DFT results

[PBE+D3(BJ)] hafnium zirconium tantalum selenide (HfZrTaSe6) (P312), 2D form, 2L: electron work function = 5.00 eV
[DFT-PBE] vanadium niobium oxide (VNbO4) (I4_1md), (110) slab, film 9.4 angstroms in thickness: electron work function = 5.31 eV
[DFT-PBE] titanium niobium boride (TiNbB2) (Amm2), (010) slab, film 4.9 angstroms in thickness: electron work function = 3.90 eV
[DFT-PBEsol] tantalum tungsten oxide (TaWO4) (Cmmm), (100) slab, film 3.5 angstroms in thickness: electron work function = 6.12 eV
[DFT-r2SCAN] Ru, (001) thin film, ca. 9 Å thick, outermost ruthenium exchanged for platinum: electron work function = 5.40 eV
[DFT-PBE] In-Sn compound InSn (C2/m), (100) slab, film 10.8 angstroms in thickness: electron work function = 3.83 eV
[DFT (LDA)] fluorite-type TiH2, (111) slab, film 7.7 angstroms in thickness: electron work function = 4.63 eV
[DFT-PBEsol] YInN2 (P4/mmm), (110) surface, 4.8 Å film: electron work function = 3.65 eV
[DFT (LDA)] LaNi2Ge2 (I4/mmm), (100) surface, 8.3 Å film: electron work function = 3.98 eV
[rev-vdW-DF2] ScGe2SbS5 (P3m1), 2D form, 2L (remark: doubtful): electron work function = 6.60 eV
[PW91] ordered NbAs0.5P0.5 (Imm2), (010) slab, film 6.8 angstroms in thickness: electron work function = 4.63 eV
[LDA+SOC] Al-Cu compound AlCu, (11-20) thin film, ca. 10 Å thick, outermost aluminum exchanged for indium: electron work function = 4.43 eV